Calculated properties

wurtzite AlN with Ca on 8.33% of the cation sites and Si on 8.33% of the cation sites, stress-free, one quasi-random Al40Ca4Si4N48 cell by HSE -> longitudinal sound velocity v33^D 10.47 km/s
quartz (SiO2) (space group P3221), aluminum–hydrogen complex (Al_Si–H_i), charge +1, spin 1/2, about C1 symmetry, nucleus: O with 2 Si at 1.60 to 1.63 Å, 2.54 Å from the atom with the most spin by HSE (remark: HSE06, which gave the structure, may spread the hole too far) -> smallest-magnitude principal value of the ¹⁷O hyperfine tensor 2.91 MHz, intermediate-magnitude principal value of the ¹⁷O hyperfine tensor 3.04 MHz, principal component of A(¹⁷O) with the largest absolute value -43.9 MHz, core-polarisation term of the isotropic ¹⁷O HFCC 12.9 MHz
N/Cu(100) with 11.8 N atoms nm⁻² adsorbed on the originally clean surface, 1.01 nm² surface cell by r2SCAN+rVV10 (remark: from a provisional projection; the slab may be too thin) -> ICOHP_avg,before of retained Cu–Cu back bonds for surface Cu that ends up bonded to 2 added N -0.87 eV, bond-averaged ICOHP for intact back bonds from surface Cu with 2 added N to neighboring Cu, after modification -0.50 eV
amorphous InGaZnO4, O atom (bonded to 1 In, 1 Ga and 2 Zn; 3.55 Å from the defect) at an O vacancy holding two H (charge +2; as one H on metal and a hydroxyl; the missing O was bonded to 1 In, 1 Ga and 1 Zn; nearest metals Ga at 1.8 Å, In at 2.4 Å, Zn at 2.5 Å, Zn at 3.0 Å and Ga at 3.6 Å) by LAK on r2SCAN geometries (remark: such values missed their lab check; a learned potential made the glass) -> ¹⁷O quadrupolar coupling constant C_Q 1.71 MHz